DFT results

cleavage of bromine from surface-bound MoOBr₃, with MoOBr₂ and Br both staying adsorbed, on tetragonal MoSi₂(112) terminated by silicon | r²SCAN+rVV10//rev-vdW-DF2 (remark: the same calculation in rev-vdW-DF2 missed its lab check) | ETS − EIS, with the adsorbed reactant as initial state: 0.34 eV
a-Al₂O₃ slab with 7.2 surface OH per nm², MoO2Br2 adsorbed on a full inhibitor layer of acetic acid (bound by AcOH + OH* → C2H3O2* + H2O; 5.4 per nm²), 1.11 nm² of surface per supercell | transition-state theory on optB88-vdW//r²SCAN+rVV10 (remark: not checked against measurements; one patch of a glass that a learned potential made; the reference layer relaxed to a lower form; the slab has a lower form; with estimated vibrations) | activation energy for molecular desorption from the Arrhenius equation at 400 °C: 0.90 eV | log10 k_des (k_des in s⁻¹) for desorption of the intact molecule at 250 °C: 8.9 | log10 k_des (k_des in s⁻¹) for desorption of the intact molecule at 400 °C: 10.9 | log10 k_des (k_des in s⁻¹) for desorption of the intact molecule at 550 °C: 12.1